{"formula": "LaHg3Al", "sg": "I4mm", "case": "+1% biaxial strain in the (001) plane", "xc": "HSE06", "remark": "without LO-TO splitting", "highest phonon wavenumber at q = 0 (without LO–TO splitting) [cm^-1]": 296}
{"formula": "LiLa2AuO2Te2", "sg": "P-4m2, tetragonal", "case": "(001) plane strained biaxially by +1.5%, remaining dimensions unchanged", "xc": "PBEsol", "remark": "doubtful", "mean electronic dielectric constant ε∞": 8.817, "zero-frequency electronic refractive index (directional average)": 2.969}
{"formula": "ordered CdS0.6Te0.4", "sg": "Imm2, orthorhombic", "xc": "r²SCAN", "calculated direct gap Eg,dir [eV]": 0.703}
{"formula": "ZrNi2P2", "sg": "I4/mmm, tetragonal", "case": "(100) in-plane biaxial strain of -1%", "xc": "r²SCAN", "lattice parameter c [Å]": 9.364, "D_calc [g/cm^3]": 7.055, "mean nearest-neighbour (NN) spacing [Å]": 2.332, "shortest Ni–X distance (X in the first shell) [Å]": 2.207, "d_max from Ni to its first coordination shell [Å]": 2.227, "ε⊥ (normal to the (100) plane) [%]": 0.776}
{"formula": "wolframite-type scandium orthotantalate", "sg": "P2/c, monoclinic", "case": "[100] axis strained uniaxially by +1%", "xc": "r²SCAN", "a-axis lattice constant [Å]": 4.855, "cell parameter along the b axis [Å]": 5.664, "lattice parameter c [Å]": 5.094, "D_calc [g/cm^3]": 6.877, "mean nearest-neighbour (NN) spacing [Å]": 1.953, "shortest Sc–X distance (X in the first shell) [Å]": 2.081}
{"formula": "AgNb2B6", "sg": "P6/mmm, hexagonal", "xc": "r²SCAN", "cell volume per atom [Å3/atom]": 9.6}
{"formula": "Li2MgZnBi2", "sg": "P-4m2, tetragonal", "case": "using the Li2MgZnSb2 cell parameters", "xc": "BEEF-vdW", "remark": "without LO-TO splitting", "highest phonon wavenumber at q = 0 (without LO–TO splitting) [cm^-1]": 283}
{"formula": "Cd4Hg3S6Se", "sg": "R3m, rhombohedral", "xc": "HISS+SOC", "calculated E_gap [eV]": 0.91}
{"formula": "calcium pyrovanadate (Ca2V2O7)", "sg": "P-1, triclinic", "case": "[010] axis strained uniaxially by +1.5%", "xc": "PBEsol", "static dielectric constant ε0": 14.6}
{"formula": "Zr2MoN", "sg": "Immm", "xc": "HISS", "electronic DOS in a window of about ±0.2 eV centered on the Fermi energy [states/eV per atom]": 0.539, "Fermi velocity averaged over the Fermi surface [10⁵ m/s]": 3.469}
{"formula": "Ba3Mg2As4", "sg": "C2/m, monoclinic", "case": "under 4.5 GPa pressure", "xc": "PET-OMAD-S+D3(BJ) (machine-learned potential)", "lowest zone-centre optic mode frequency (negative when imaginary) [cm^-1]": 76.11}
{"formula": "aluminium monoxycarbide (Al2CO)", "sg": "I-42d, tetragonal", "xc": "PET-OMat-S (machine-learned potential)", "Voigt–Reuss–Hill shear modulus [GPa]": 82.37, "Hill Young's modulus EH [GPa]": 208.6, "relative total energy (R-3m phase taken as zero) [meV per atom]": -1.85, "VRH Poisson's ratio": 0.266}
{"formula": "Ti2SiMoC4", "sg": "P3m1", "xc": "r²SCAN", "electronic DOS in a window of about ±0.2 eV centered on the Fermi energy [states/eV per atom]": 0.268}
{"formula": "sodium sulfhydrate (NaHS)", "sg": "I4/m, tetragonal", "case": "(001) plane strained biaxially by +2.4%, remaining dimensions unchanged", "xc": "PBEsol", "calculated E_gap [eV]": 2.75}
{"formula": "LaHf2Cd3In6", "sg": "C2/m", "case": "on the lattice of LaHf2Zn3In6", "xc": "MACE-MPA-0 (machine-learned potential)", "lowest zone-centre optic mode frequency (negative when imaginary) [cm^-1]": 61.03}
{"formula": "In5GaAs2P2Sb2", "sg": "C2, monoclinic", "xc": "WC", "remark": "doubtful: it includes the strain energy of another functional's geometry", "enthalpy of formation [eV atom⁻¹]": -0.14}